Computed values

When Sc3Rh in Pnma is calculated with r2SCAN, the lattice constant a is 6.639 Å, the lattice constant b is 8.469 Å, the lattice constant c is 6.069 Å, the density is 4.629 g/cm³, the mean distance to the nearest neighbour is 2.611 Å and the shortest distance between two atoms is 2.578 Å.

When Mn substituting for Ge (site 3 of 3) in CaGe2O5 in P-1 (1 in 8) is calculated with RS-DDH, the calculated widest gap near the Fermi level is 3.756 eV, the calculated gap between filled and empty levels is 3.756 eV, the net spin moment of the cell is 3 μB and the largest spin moment on one atom is 2.766 μB.

We ran vdW-DF3-opt2 on niobium monocarbide in P6_3/mmc and found that its density of states within about 0.4 eV of the Fermi level is 0.392 states/eV per atom.

We ran r²SCAN+D3(BJ) on a neutral Zr vacancy in ordered Hf0.5Zr0.5S1.5Te0.5 in P-3m1 (36-atom cell) and found that its mean outward shift of the defect site's first shell of neighbours is 0.078 Å and its largest shift of a host atom is 0.778 Å.

We ran HSE12 on ordered HfS0.4Se1.2Te0.4 in P3m1 (remark: doubtful: the average over energy may be far from the value at the Fermi level itself, and can even change the other way) and found that its density of states within about 0.4 eV of the Fermi level is 0.100 states/eV per atom.

When a neutral Ge-on-Ru antisite defect in WRu3Ge4 in R3 (32-atom cell, from the pure elements) is calculated with HSE06 (remark: doubtful: it includes the strain energy of another functional's geometry), the formation energy is 2.28 eV.

When neutral interstitial Li in sodium lanthanum titanate in Pmn2_1 (40-atom cell, from the pure elements) is calculated with r²SCAN+D3(BJ)-ATM (remark: doubtful: it includes the strain energy of another functional's geometry), the formation energy is -0.15 eV.

We ran HSE06 on a substitutional In impurity at the Si site in ordered Si0.5Ge0.5 in Pmma (1 in 16) and found that its calculated widest gap near the Fermi level is 0.715 eV and its calculated gap between filled and empty levels is 0.000 eV. Measurements on Si0.5Ge0.5 (alloy, amorphous) find an optical gap of 1.43 eV (film, hydrogenated a-Si,Ge:H, about 50 at.% Ge, magnetron sputtered, Tauc plot).